Simulation summary

With r2SCAN+rVV10, we obtain for Ru_3/(2×1)-O/W(110) (θ_O = 0.5 ML, O at 3-fold hollow sites) (lowest-energy configuration found, surface reaction allowed) (remark: this method missed its lab check; it reacts with the surface, and a lower structure may well be missing) an energy per atom to break the cluster up completely into isolated adatoms on the surface of 0.73 eV, an energy per metal atom referenced to the bulk phase of the metal of 0.97 eV and a binding energy per atom relative to free atoms (positive = bound) of 5.70 eV. With rev-vdW-DF2, we obtain for Rh_5/h-BN monolayer (lowest-energy isomer identified, without surface reaction) (remark: the same calculation in r2SCAN+rVV10 missed its lab check) an energy per atom to break the cluster up completely into isolated adatoms on the surface of 2.09 eV, a dissociation energy for loss of one atom as an isolated adatom of 2.99 eV, an energy per metal atom referenced to the bulk phase of the metal of 2.66 eV, a binding energy per atom relative to free atoms (positive = bound) of 3.45 eV and a splitting energy into 3-atom + 2-atom adsorbed clusters of 4.44 eV.